{"formula": "InGaZnO₄ (amorphous, low density, 5.24 g/cm³)", "case": "Ga atom (bonded to 4 O at 1.82 to 1.89 Å) (the 2nd highest in coupling of 3 such), non-defective cell, melt-quench realization 7", "xc": "r2SCAN", "remark": "such values missed their lab check; a learned potential made the glass", "C_Q(⁷¹Ga) [MHz]": 19.3, "ηQ": 0.15}